Simulation summary

1. amorphous InGaZnO_x (In/Ga/Zn molar ratio 3/1/1), O atom (bonded to 3 In at 2.02 to 2.08 Å), defect-free, quenched sample 5: LAK on r2SCAN geometries (remark: such values missed their lab check; a learned potential made the glass) ¹⁷O QCC (C_Q) 4.38 MHz
2. amorphous InGaZnO_x (In/Ga/Zn molar ratio 1/3/6), O atom (bonded to 1 Ga and 3 Zn at 1.88 to 2.10 Å) (the higher in coupling of 2 such), defect-free, quenched sample 8: r2SCAN with semicore states (remark: such values missed their lab check; a learned potential made the glass) ¹⁷O QCC (C_Q) 2.38 MHz
3. amorphous In-Ga-O with In:Ga = 2:1, O atom (bonded to 2 In and 1 Ga; 3.98 Å from the defect) at an O vacancy holding one H (charge +1; as H on metal; the missing O was bonded to 2 In and 2 Ga; nearest metals Ga at 1.8 Å, Ga at 2.6 Å, In at 2.7 Å, Ga at 3.5 Å and Ga at 3.5 Å): HSE06 on r2SCAN geometries (remark: such values missed their lab check; a learned potential made the glass; includes a lasting rearrangement of the glass) ¹⁷O QCC (C_Q) 5.33 MHz
4. amorphous InGaZnO_x (In/Ga/Zn molar ratio 2/3/1), O atom (bonded to 1 In and 2 Ga at 1.81 to 2.11 Å), defect-free, quenched sample 6: LAK on r2SCAN geometries (remark: such values missed their lab check; a learned potential made the glass) ¹⁷O QCC (C_Q) 4.04 MHz
5. amorphous Ga-Zn-O with Ga:Zn = 1:1, O atom (bonded to 2 Ga and 1 Zn at 1.81 to 2.01 Å), defect-free, quenched sample 4: LAK on r2SCAN geometries (remark: such values missed their lab check; a learned potential made the glass; the sign means little, as η is near 1) ¹⁷O QCC (C_Q) 4.67 MHz
6. amorphous Ga-Zn oxide (Ga:Zn = 2:1), O atom (bonded to 2 Ga and 1 Zn; 2.95 Å from the defect) at interstitial H (charge -1; as H on metal; nearest metals Ga at 1.5 Å, Ga at 2.6 Å, Ga at 2.8 Å, Ga at 3.1 Å and Zn at 3.1 Å): HSE06 on r2SCAN geometries (remark: such values missed their lab check; a learned potential made the glass; usually not the lowest form at this charge; includes a lasting rearrangement of the glass) ¹⁷O QCC (C_Q) 5.75 MHz
7. amorphous In-Zn-O with In:Zn = 1:3, O atom (bonded to 1 In and 3 Zn; 3.67 Å from the defect) at interstitial H (charge +1; as a hydroxyl; nearest metals Zn at 2.4 Å, Zn at 2.4 Å, Zn at 2.5 Å, Zn at 2.5 Å and In at 3.0 Å): HSE06 on r2SCAN geometries (remark: such values missed their lab check; a learned potential made the glass; includes a lasting rearrangement of the glass) ¹⁷O QCC (C_Q) -1.42 MHz
8. amorphous In-Ga-Zn oxide (In:Ga:Zn = 2:1:1), O atom (bonded to 1 In, 1 Ga and 2 Zn; 2.74 Å from the defect) at an O vacancy with one H 2.2 Å away (charge -1; as H on metal; the missing O was bonded to 1 In and 2 Ga; the metals nearest to the vacant site are Ga at 1.0 Å, Ga at 1.8 Å, In at 2.7 Å, In at 3.0 Å and Zn at 3.4 Å): r2SCAN (remark: such values missed their lab check; a learned potential made the glass; metals trap two of the electrons, and in HSE06 such forms are almost never as stable as charge +1) ¹⁷O QCC (C_Q) 3.15 MHz, EFG asymmetry parameter η 0.25
9. amorphous InGaZnO_x (In/Ga/Zn molar ratio 2/1/3), O atom (bonded to 1 In, 1 Ga and 2 Zn at 1.84 to 2.25 Å), defect-free, quenched sample 6: LAK on r2SCAN geometries (remark: such values missed their lab check; a learned potential made the glass; the sign means little, as η is near 1) ¹⁷O QCC (C_Q) -1.97 MHz
10. amorphous Ga-Zn-O with Ga:Zn = 1:5, O atom (bonded to 1 Ga and 3 Zn; 3.69 Å from the defect) at interstitial H (charge -1; as a hydroxyl; nearest metals Ga at 2.2 Å, Ga at 2.5 Å, Zn at 2.6 Å, Zn at 2.6 Å and Zn at 2.9 Å): r2SCAN (remark: such values missed their lab check; a learned potential made the glass; it may ionize in a larger cell; metals trap two of the electrons, and in HSE06 such forms are almost never as stable as charge +1) ¹⁷O QCC (C_Q) 3.49 MHz, EFG asymmetry parameter η 0.32
11. amorphous In-Zn-O with In:Zn = 1:2, O atom (bonded to 2 In and 2 Zn; 3.92 Å from the defect) at an O vacancy holding two H (charge +2; as one H on metal and a hydroxyl; the missing O was bonded to 1 In and 3 Zn; nearest metals Zn at 1.9 Å, Zn at 2.0 Å, In at 2.2 Å, Zn at 2.2 Å and Zn at 2.8 Å): HSE06 on r2SCAN geometries (remark: such values missed their lab check; a learned potential made the glass) ¹⁷O QCC (C_Q) 1.25 MHz
12. amorphous InGaZnO_x (In/Ga/Zn molar ratio 1/2/1), O atom (neighbours Ga at 1.79 Å (which has 4 O), Ga at 1.92 Å (4 O), In at 2.10 Å (6 O); 3.71 Å from the defect) at an O vacancy holding one H (charge -1; as H on metal; the missing O was bonded to 1 In and 2 Ga; nearest metals Ga at 1.9 Å, Ga at 1.9 Å, Zn at 3.0 Å, Ga at 3.1 Å and Ga at 3.2 Å): HSE06 on r2SCAN geometries (remark: such values missed their lab check; a learned potential made the glass; it may ionize in a larger cell; metals trap two of the electrons, and in HSE06 such forms are almost never as stable as charge +1; includes a lasting rearrangement of the glass) ¹⁷O QCC (C_Q) 4.37 MHz, EFG asymmetry parameter η 0.52